Simulation summary

With r2SCAN+SOC, we obtain for AuCuF6 (R-3) an energy of formation of -1.36 eV/atom.
With MACE-MPA-0 (machine-learned potential), we obtain for SrPd2Ga (R-3m) a volume of 22.5 Å³/atom.
Calculations on TaV3Ge2C2 (P3m1) with MACE-MPA-0 (machine-learned potential) (remark: without LO-TO splitting) yield a top optical phonon of 562 cm-1.
Calculations on Hf2Mn3Ir (R-3m) (-2% biaxial strain in the (11-20) plane) with GGA-PBEsol (remark: not the ground state; doubtful) yield a volume of 14.2 Å³/atom.
With r2SCAN+D3(BJ), we obtain for AlB2-type titanium diboride a calculated band gap of 0.00 eV. When TiB2 (P6/mmm) is measured, the band gap is 0 eV (a metal, no gap).
Calculations on BaRhZn2 (R-3m) with r2SCAN+SOC yield a volume of 23.5 Å³/atom.
Calculations on Sc3Hf2AlRh6 (Immm) ((010) biaxial strain, ε = -2.4%) with r²SCAN yield a lattice constant a of 4.437 Å, a lattice constant b of 6.618 Å, a lattice constant c of 13.28 Å, a density of 9.675 g/cm³, a mean distance to the nearest neighbour of 2.729 Å and a shortest distance from Al to its first shell of neighbours of 2.750 Å.
Calculations on KInSe2 (P-3m1) with GGA-PBEsol yield a static permittivity of 14.4.
With HSE, we obtain for GaAl2BP4 (P3m1) ((0001) biaxial strain, ε = +1%) a calculated band gap of 1.48 eV.
Calculations on InGaB2N4 (I-42m) with GGA-PBEsol yield a long-wavelength refractive index (mean over directions) of 2.515.
Calculations on C54 titanium digermanide (Fddd) with r²SCAN yield an energy of formation of -0.40 eV/atom.
Calculations on Y2Cu2GeSn (P3m1) with DFT-LDA yield a volume of 18.9 Å³/atom.
With r²SCAN, we obtain for ZnGa6SnN8 (P-42m) (on the lattice of ZnAl6SnN8) a mean distance to the nearest neighbour of 1.901 Å and a mean distance from the Ga site to its 4 nearest neighbours of 1.916 Å.
With MACE-MPA-0 (machine-learned potential), we obtain for NaLi2AcP2 (P-3m1) (-4.5% biaxial strain in the (0001) plane, other dimensions held) an energy relative to the unstrained cell of 37.53 meV/atom and a mean in-plane stress, positive in tension of -7.111 GPa.
With PET-MAD-S 1.6 (machine-learned potential), we obtain for FeRu3Ga12 (Amm2) ((001) biaxial strain, ε = +3.6%) a volume of 17.9 Å³/atom.
Calculations on HfAuMg2 (F-43m) with RPA@r2SCAN yield an energy of formation of -0.16 eV/atom.
Calculations on GaAl2BAs4 (Pm) with r²SCAN (remark: doubtful) yield a mean electronic relative permittivity of 9.874 and a long-wavelength refractive index (mean over directions) of 3.142.
Calculations on BeMg3SeTe3 (Cm) with r²SCAN yield a volume of 28.9 Å³/atom.
Calculations on Pd4Ni (I4/mmm) with r²SCAN yield a density of states within about 0.2 eV of the Fermi level of 1.032 states/eV per atom, a spin polarisation near the Fermi level of -58.47 %, a shear modulus (Hill average) of 64.48 GPa, a Young's modulus (Hill average) of 173.4 GPa, an elastic constant C11 of 278.9 GPa and an elastic constant C12 of 113.7 GPa.
Calculations on LiAg3 (Pm-3m) (lattice parameters set to PtAg3 values) with rVV10 (remark: without LO-TO splitting) yield a top optical phonon of 270 cm-1.
With PET-OMAD-S (machine-learned potential), we obtain for MgZrN2 (R-3m) a bulk modulus of 186 GPa.
Calculations on HgZn2S3 (C2) with r²SCAN yield a hole mass (harmonic mean over directions) of 0.564 m_e.
With PET-OMat-S (machine-learned potential), we obtain for Ca2AuBi (Fm-3m) ((001) biaxial strain, ε = -0.75%) a lowest optical phonon at the zone centre (negative if imaginary) of 41.03 cm⁻¹.
With r²SCAN, we obtain for Pb4SnS5 (C2/m) (remark: doubtful) a hole mass (harmonic mean over directions) of 0.122 m_e.
With r²SCAN, we obtain for Ga2SbB2P5 (Cm) a mean electron mass of 0.41 m_e.
With HSEsol, we obtain for TiCo3Zn2 (P4/mmm) a volume of 11.5 Å³/atom.
Calculations on CsK2Tl3I6 (Cm) with GGA-PBEsol yield a transverse speed of sound in a polycrystal of 1.035 km/s and an elastic Debye temperature of 97.76 K.
With HISS, we obtain for LuScIn4S8 (C2/m) ((010) biaxial strain, ε = -1%) a density of states within about 0.4 eV of the Fermi level of 0.321 states/eV per atom, an energy relative to the unstrained cell of 1.084 meV/atom and a mean in-plane stress, positive in tension of -0.794 GPa.
Calculations on Pd2AgSb (Fm-3m) with rVV10 yield a density of states within about 0.2 eV of the Fermi level of 0.381 states/eV per atom and a mean Fermi velocity of 7.588 10⁵ m/s.
Calculations on ordered Ga0.5Al0.5As (C2/m) with vdW-DF-C09 yield a calculated band gap of 0.27 eV.
Calculations on Ba3SrPd4Ag2 (C2) with AM05 yield a volume of 25.3 Å³/atom.
With r²SCAN, we obtain for Y2NBi (P4/nmm) (-1% biaxial strain in the (110) plane) a density of states within about 0.2 eV of the Fermi level of 0.072 states/eV per atom, an energy relative to the unstrained cell of 2.790 meV/atom and a mean in-plane stress, positive in tension of -1.968 GPa.